Calculated properties

We ran HSE on NiBaF<sub>6</sub> (#166) (wavelength: 193) and found that its refractive index at 193 nm on HSE06's bands is 2.07 and its birefringence at 193 nm on HSE06's bands is 0.200.
When NbScO<sub>4</sub> (#30) (wavelength: 193) is calculated with HSE, the refractive index at 193 nm on HSE06's bands is 2.76 and the birefringence at 193 nm on HSE06's bands is 0.284.
When BiTeF (#129) (wavelength: 193) is calculated with HSE, the refractive index at 193 nm on HSE06's bands is 1.11 and the birefringence at 193 nm on HSE06's bands is 0.528.